Simulation summary

compound	case	theory	remark	lowest deposition temperature within the ALD window, scanned from 50 to 400 °C [°C]
thermal ALD of Rh on Rh(111) from Rh(MeCp)(chd), then CH3CH2I, then H2	doses: 10 Pa for 2 s then 100 Pa for 10 s then 100 Pa for 10 s, with 5 s purges, chd: 1,3-cyclohexadiene	a mean-field microkinetic model on optB88-vdW//rev-vdW-DF2 (worse than guessing on published processes)	this model missed its lab check; the model has no sink for the precursor's carbon, so any that stays limits growth	375
thermally driven ALD of ruthenium on ruthenium (0001) with Ru(C5H7O2)3, NH₃ and H₂ dosed in that order	doses: 10 Pa for 2 s then 100 Pa for 10 s then 100 Pa for 10 s, with 5 s purges, acac: acetylacetonate	a mean-field microkinetic model on rev-vdW-DF2 (worse than guessing on published processes)	this model missed its lab check; the model has no sink for the precursor's carbon, so any that stays limits growth; rests on which adsorbates are assumed to crowd each other; the precursor may go on decomposing, so the real window may end far lower; the film may be impure	375